solid Hf(C9H19O4Si2)2(OSiMe3)2 (C9H19O4Si2 has SMILES C[Si](C)(C)OC(=O)C=C([O-])O[Si](C)(C)C), molecular crystal, space group C2/c, 2 formula units per primitive cell, hypothetical packing copied from the Zr analogue by r2SCAN-D4//rev-vdW-DF2 (remark: the same calculation in rev-vdW-DF2 missed its lab check on differences between like compounds; melting and decomposition are ignored; this method overstates metal-organics' vapor pressures, on average over tenfold) => log₁₀(P_sat/Pa) at 25 °C -2.7, log₁₀(P_sat/Pa) at 100 °C 2.3, log₁₀(P_sat/Pa) at 150 °C 4.7, log₁₀(P_sat/Pa) at 200 °C 6.6, sublimation temperature at 1 Torr vapor pressure 369 K